Calculations on an O atom (bonded to 3 Al at 1.75 to 1.86 Å; 1.6 Å from the defect's centre; 2.2 Å into the amorphous Al2O3 from the interface) at an O vacancy (charge 0; 1.7 Å into the amorphous Al2O3 from the interface) in a stack of Al2O3 on the cation-terminated In0.5Ga0.5As(001) surface with HSE06 ΔSCF (remark: atoms' shifts narrowly missed their lab check; one small model of the interface; the alloy is an ordered stand-in; includes a wider rearrangement of the stack; its carriers may lie in a trap of the stack's own) yield a core-level O 1s binding-energy shift (relative to the mean line inside the amorphous Al2O3 without the defect) of 1.05 eV. Calculations on Si-site C complexed with F in the vicinity of the interface between SiO2 and basal-plane 4H-SiC (3.2 Å into the 4H-SiC from interface 1, the Si face, (0001), of 4H-SiC against SiO2) with TASK (remark: one site in one model; shallow levels aren't counted; includes a wider rearrangement of the stack; its depth differs with its charge) yield a stable charge with the Fermi level at the VBM of 4H-SiC of 3 e and a stable charge with the Fermi level at the CBM of 4H-SiC of -1 e. Calculations on H-adsorbed Rh(100) (θ = 20.9 H/nm², initially adsorbate-free surface) (1.15 nm² cell) with r²SCAN+rVV10 (remark: its electronic state is in doubt; r2SCAN+rVV10's magnetism here may be an artefact) yield a mean Bader charge (added H bonded to 2 Rh) of -0.09 e and a mean H-Rh bond length (added H bonded to 2 Rh) of 1.728 Å. Calculations on the reaction N2O* → N2* + O* on Ir(111) precovered with 9.7 O per nm² (1.03 nm² cell) with harmonic transition-state theory on rev-vdW-DF2 (remark: this method missed its lab check on clean surfaces' barriers; the layer rearranges into a higher form than its reference, and a lower one may exist; the search may have missed a lower arrangement of the layer) yield a log10 of the forward rate constant in s⁻¹ (200 °C) of 3.3, a log10 of the forward rate constant in s⁻¹ (300 °C) of 4.5, a log10 of the forward rate constant in s⁻¹ (400 °C) of 5.4, a log10 of the backward rate constant in s⁻¹ (300 °C, per site at unit coverages) of -5.2 and a log10 of the reaction probability per collision from the gas (300 °C, if the layer doesn't block it) of -8.0. With r2SCAN meta-GGA, we obtain for a Zn atom (bonded to 4 O; 3.50 Å from the defect) at an O vacancy holding one H (charge +1; as H on metal; the missing O was bonded to 4 Zn; nearest metals Zn at 1.9 Å, Zn at 2.0 Å, Zn at 2.0 Å, Zn at 3.0 Å and Zn at 3.5 Å) in amorphous In-Zn oxide (In:Zn = 1:3) (remark: such values missed their lab check; a learned potential made the glass) a quadrupole coupling C_Q of ⁶⁷Zn of -13.8 MHz and a field-gradient asymmetry η of 0.52. With harmonic transition-state theory on r²SCAN+rVV10//rev-vdW-DF2, we obtain for the reaction SiH2Cl2* → SiH2Cl* + Cl* on Ru/Si-terminated CsCl-type RuSi(110) precovered with 7.2 Cl per nm² (0.97 nm² cell) (remark: the same calculation in rev-vdW-DF2 missed its lab check on clean surfaces' barriers; the saddle has no imaginary mode on a rigid slab; the surface itself rearranges; the layer rearranges into a higher form than its reference, and a lower one may exist; the saddle is mainly another motion than the bond's breaking) a log10 of the backward rate constant in s⁻¹ (300 °C, per site at unit coverages) of 6.5 and a log10 of the reaction probability per collision from the gas (300 °C, if the layer doesn't block it) of -7.4. With r2SCAN meta-GGA, we obtain for wz-CdS (P6_3mc) with 1.39% In substitution on the Cd sublattice, 2.8×10²⁰ cm⁻³ (periodic array of neutral dopants, at the undoped r2SCAN+rVV10 lattice, no spin-orbit coupling) (remark: not checked against measurements) a shift on doping of the lowest level into which the valence band edge splits of -0.250 eV, a spectral weight of the lowest level into which the valence band edge splits of 7 %, a shift on doping of the second-lowest level into which the valence band edge splits of -0.002 eV and a spectral weight of the second-lowest level into which the valence band edge splits of 91 %. Calculations on an In atom (bonded to 6 O; 3.40 Å from the defect) at an O vacancy with one H 4.2 Å away (charge -1; as H on metal; the missing O was bonded to 1 In and 2 Ga; the metals nearest to the vacant site are Zn at 1.7 Å, In at 1.8 Å, In at 2.3 Å, In at 2.4 Å and Ga at 3.5 Å) in amorphous In-Ga-Zn oxide (In:Ga:Zn = 4:1:1) with r2SCAN meta-GGA (remark: such values missed their lab check, which had only other elements; a learned potential made the glass; metals trap two of the electrons, and in HSE06 such forms are almost never as stable as charge +1; the sign means little, as η is near 1) yield a quadrupole coupling C_Q of ¹¹⁵In of 116 MHz and a field-gradient asymmetry η of 0.99. Calculations on a Cl atom (bonded to Cl) of intact adsorbed Cl2 on bare monoclinic ZrO2(-111) (coverage 0.75 per nm²) with HSE06 ΔSCF on r²SCAN+rVV10 geometries (remark: its lab check passed, but had no case like this; at best metastable, as a reacted form is lower; less sure, as electrons probably drifted into a level that the hole pulls down) yield a core-level Cl 2p3/2 binding energy (from the vacuum level of the adsorbate-free surface, calibrated to one measured line) of 205.22 eV. With LAK ΔSCF on r²SCAN geometries, we obtain for a Zn atom (neighbours O at 1.85, 1.90 and 1.91 Å; nearest metal Zn at 3.03 Å) in amorphous In-Zn mixed oxide with a molar In-to-Zn ratio of 1:2 (defect-free, quenched sample 7) (remark: not checked against measurements; a learned potential made the glass) a core-level Zn 2p binding-energy shift (relative to its element's mean in the defect-free film) of 0.41 eV. Calculations on an O vacancy near the interface of amorphous SiO2 on amorphous InGaZnO4 (6.4 Å into the amorphous InGaZnO4 from interface 1) with HSE06 hybrid DFT (remark: one site in one model; one charge is only metastable; the glass itself may hold the carrier; the defect moves or rebonds away from this site; a lower structure may be missing; this method missed its lab check) yield a transition level above valence band of amorphous InGaZnO4 (+2/0) of 3.17 eV. Calculations on the intermediate in the aqueous oxidation of the Si-Ge bond of SiH(GeH3)(OH)-GeH3 (a cluster model of SiGe) by H2O2 with HF (3 further explicit waters, etchant at 1 mol/L, its parts already together, multistep oxidation; at this point: adduct) with ωB97M-V/SMD//B3LYP-D4 yield a Si-Ge Wiberg bond order (bond to the leaving group) of 0.96, an intrinsic atomic orbital charge on the central Si of 0.69 e and an intrinsic atomic orbital charge on the leaving Ge of 0.21 e. With r²SCAN+rVV10, we obtain for a free-standing (100) film of 6 cation layers cut from β (C2/m) Ga2O3 (indexed on a 12.2 × 3.0 × 5.8 Å cell, 2×1 cell, bare, doped with 1 Mg for Ga and 1 interstitial H per 35 Å² cell, dopants in the outermost cation layer) (remark: this method missed its lab check) a segregation energy from the film's middle (negative if favorable) of -0.455 eV per Mg. Calculations on an ordered monolayer of the phosphonic acid C11H25O3P (R-PO(OH)2 → RPO3H* + ½ H2, R = undecyl) on bare Au(111) substrate with optB88-vdW on rev-vdW-DF2 geometries (remark: not checked against measurements; without the herringbone reconstruction; a small difference, which magnifies errors) yield a reaction energy per added molecule (on going from 3.43 to 3.92 per nm², negative if favourable) of -1.7 eV and a reaction energy per added molecule (on going from 3.92 to 4.58 per nm², negative if favourable) of -2.4 eV. With r²SCAN on HSE06 geometries, we obtain for the Ir_Ga defect in gallium mononitride (charge -1, spin 3/2, about C3v symmetry, nucleus: Ga with 4 N at 1.90 to 1.97 Å, 3.15 Å from the atom with the most spin, mean of 3 alike) a quadrupole coupling eQVzz/h of ⁶⁹Ga of -12.2 MHz and a net spin on the atom (in its Voronoi cell) of 0.010 electrons. With PBEsol on HSE06 geometries, we obtain for the Zn_Mg defect in magnesium monoxide (charge +1, spin 1/2, about D2h symmetry, nucleus: Mg with 6 O at 2.06 to 2.23 Å, 2.23 Å from the atom with the most spin, mean of 2 alike) (remark: not a gapped ground state in this method; the isotropic part lacks core polarization) an isotropic ²⁵Mg hyperfine coupling a of 0.57 MHz and an axial ²⁵Mg hyperfine coupling b (A∥ = a + 2b) of -0.20 MHz. With r2SCAN meta-GGA, we obtain for an O atom (bonded to 3 In and 1 Ga at 1.90 to 2.65 Å) in amorphous In-Ga oxide (In:Ga = 2:1) (defect-free, quenched sample 8) (remark: such values missed their lab check; a learned potential made the glass; the sign means little, as η is near 1) a quadrupole coupling C_Q of ¹⁷O of 2.43 MHz and a field-gradient asymmetry η of 0.93. Calculations on the dissociation of adsorbed CH3CH2I into adsorbed CH2CH2I and H on CO-precovered Ru(0001) (9.8 CO per nm²) (1.02 nm² cell) with harmonic transition-state theory on optB88-vdW//rev-vdW-DF2 (remark: the same calculation in rev-vdW-DF2 missed its lab check on clean surfaces' barriers; any barrier to entering the layer is left out; only an estimate, as no saddle converged; further bonds break past the saddle) yield a log10 of the reaction probability per collision from the gas (300 °C, if the layer doesn't block it) of -3.7. Calculations on the H_i–O_Se pair in 2H-tungsten(IV) selenide (2H polytype, at the measured lattice, charge 0, C3v symmetry) with r2SCAN meta-GGA yield a bond length O-H (at the defect, 72-site cell, one k-point) of 0.990 Å and a net spin moment of 1 μB. With PBEsol ΔSCF on r²SCAN+rVV10 geometries, we obtain for a C atom (in C11H24N3Zr; bonded to 3 H and N; one of 6 alike) of reacted ZrCp(NMe2)3 (turned into C11H24N3Zr (with H from the slab, on O)) on β-Si3N4(0001) with 6.0 OH and 6.0 NH per nm² (coverage 0.67 per nm²) (remark: not checked against measurements; the surface is metastable, as it has a lower form; other products may be lower) a core-level C 1s binding-energy shift (relative to C bonded to 3 H and N in gaseous ZrCp(NMe2)3) of -0.19 eV. Calculations on an ordered monolayer of the thiol C12H10S (R-SH → RS* + H*, R = biphenyl-4-yl, H* on a surface anion) on uncoated rutile-phase SnO2(110) (4.66 molecules per nm², 2 per cell) with BEEF-vdW on rev-vdW-DF2 geometries (remark: not checked against measurements; sensitive to the slab's thickness) yield a reaction energy per molecule (from the uncoated surface and the gas, negative if favourable) of -1.20 eV. With r²SCAN ΔSCF, we obtain for an O atom (neighbours Ga at 1.86 Å (which has 5 O), Ga at 1.88 Å (5 O), Zn at 1.94 Å (4 O), Zn at 2.45 Å (4 O); 2.51 Å from the defect) at interstitial H (charge -1; as H on metal; nearest metals Zn at 1.7 Å, Ga at 1.8 Å, Zn at 3.1 Å, Zn at 3.2 Å and Ga at 3.2 Å) in amorphous Ga-Zn mixed oxide with a molar Ga-to-Zn ratio of 1:1 (remark: not checked against measurements; a learned potential made the glass; usually not the lowest form at this charge; without the cell's charged background, about 0.2 eV higher per unit of positive charge) a core-level O 1s binding-energy shift (relative to its element's mean in the defect-free film) of -0.80 eV. Calculations on the Si_Ge–Hf_Ge pair in quartz-type germanium(IV) oxide (charge 0, C1 symmetry, local vibrational mode: the 8th highest of 9, in a phonon gap) with r2SCAN meta-GGA yield a share of the mode's kinetic energy (on an O 1.64 Å from the defect's Si) of 0.24, a share of the mode's kinetic energy (on an O 1.63 Å from the defect's Si) of 0.21, a share of the mode's kinetic energy (on an O 1.62 Å from the defect's Si) of 0.19, a share of the mode's kinetic energy (on an O 1.61 Å from the defect's Si) of 0.11 and a share of the mode's kinetic energy (on the defect's Si) of 0.11. Calculations on gaseous CuCl(thf) (name: chloro(tetrahydrofuran)copper) with binary-encounter-Bethe (BEB) theory on G0W0 levels//ωB97X-D3(BJ) (remark: not checked against measurements) yield a total electron-impact ionization cross section at 10 eV of 0.251 Å², a total electron-impact ionization cross section at 12 eV of 0.942 Å², a total electron-impact ionization cross section at 15 eV of 2.48 Å², a total electron-impact ionization cross section at 20 eV of 5.81 Å², a total electron-impact ionization cross section at 30 eV of 11.4 Å² and a total electron-impact ionization cross section at 50 eV of 16.7 Å². Calculations on the arsenic dangling bond backed by two gallium atoms in the vicinity of the interface of Al2O3 with arsenic-terminated GaAs(001) (0.7 Å into the GaAs from interface 1, the upper As-terminated (001) face of GaAs against Al2O3, total charge -1, reaction: As-H + H in a bond of the channel → bare As + H2) with r2SCAN meta-GGA (remark: one path at one site in one model; the bonds that change differ from those named; the H2 is bound to the site; an end point may not be fully relaxed; the path dips below its end; not checked against measurements) yield an energy of the final state relative to the neutral dangling bond alone, H2 in the gas and an electron at the conduction edge of GaAs of -0.33 eV. With r²SCAN+rVV10, we obtain for an antiparallel CdI2-type ZnBr2 bilayer along the AbC AcB → AbC BaC sliding path (sites lettered from the bottom, anions in capitals) (remark: this method missed its lab check; rough, as the fitted sliding curve is poor) a width of a shear domain wall (Frenkel-Kontorova model) of 3.25 nm. With ωB97M-V//ωB97X-D3(BJ), we obtain for the gas-phase addition Mo((CH3)3CN)2Cl2 + CH3OH → Mo((CH3)3CNH)((CH3)3CN)(CH3O)Cl2 a Eckart tunneling factor at the highest transition state (100 °C) of 4.5, a Eckart tunneling factor at the highest transition state (200 °C) of 2.4, a Eckart tunneling factor at the highest transition state (300 °C) of 1.8 and a Eckart tunneling factor at the highest transition state (400 °C) of 1.5. With r²SCAN on r²SCAN+rVV10 geometries, we obtain for a surface O atom (bonded to 2 Zn, and to Mo of the adsorbate; level with the adsorbate-free surface's top heavy atom) beside intact adsorbed MoF6 on bare wurtzite ZnO(10-10) surface (coverage 0.75 per nm²) (remark: at best metastable, as a reacted form is lower; a bond of the surface opens; less sure, as electrons probably drifted into a level that the hole pulls down) a Bader charge of O (with the core hole, counting its charge) of -0.70 e. Calculations on diplatinum silicide [I4/mmm] with PBEsol on rescaled r²SCAN geometries (remark: not checked against measurements) yield a bulk ballistic conductance per area at 300 K (along [001]) of 1.00 ×10¹⁵ S/m². With r²SCAN on r²SCAN+rVV10 geometries, we obtain for 2H-MoTe2:V (P63/mmc, 12.5% Mo-site substitution, [V] = 1.6×10²¹ cm⁻³) (bulk layered crystal, periodic array of neutral dopants, at the undoped r2SCAN+rVV10 lattice, no spin-orbit coupling) (remark: not checked against measurements) a shift on doping of the lowest level into which the valence band edge splits (minority spin) of -0.472 eV, a spectral weight of the lowest level into which the valence band edge splits (minority spin) of 18 %, a shift on doping of the second-lowest level into which the valence band edge splits (minority spin) of 0.258 eV and a spectral weight of the second-lowest level into which the valence band edge splits (minority spin) of 79 %. With HSE06 on r²SCAN geometries, we obtain for a Zn atom (bonded to 4 O at 1.94 to 2.02 Å) in a-InGaZnO (In:Ga:Zn = 5:1:6) (defect-free, quenched sample 5) (remark: such values missed their lab check; a learned potential made the glass) a quadrupole coupling C_Q of ⁶⁷Zn of 22.7 MHz. With r²SCAN+rVV10, we obtain for the band of the Ga-O stretch of O bonded to Ga and Si (one mode per cell) at the reacting site before the step O-H* + O-SiH2(NHtBu)* → (O)2SiH2* + tBuNH2 (earlier: SiH2(NHtBu)2 binds at O-H and loses NHtBu as tBuNH2) on amorphous InGaZnO4 with 6.9 OH/nm² (1.2 nm² cell) (remark: not checked against measurements; one small patch, and a learned potential made the glass) an infrared intensity (per cell, field normal to the surface) of 0.9 km/mol.